Computed values

r2SCAN+rVV10 predicts that CdTe(110) (F-43m) on top of Li3NbO4(110) (I-43m) has a work of separation of 0.544 J/m², a shortest distance across of 2.25 Å and an interface dipole of 0.975 eV.

r2SCAN+rVV10 predicts that Fe2B(101) (I4/mcm) on top of NiSb(10-10) (P63/mmc) has a work of separation of 2.25 J/m², a shortest distance across of 1.97 Å and a contact potential of -0.537 eV.